Crystal & System & Method & Remark & Formation energy (against CH4(g) and H2(g)) [eV] \\
\hline
C$_{2}$H$_{5}$ adsorbate on Ir(111) with an existing adlayer of 1.9 C5H4Me per nm² & 1.61 nm² cell & RPBE//rev-vdW-DF2 & the same calculation in rev-vdW-DF2 missed its lab check on clean surfaces & 1.77 \\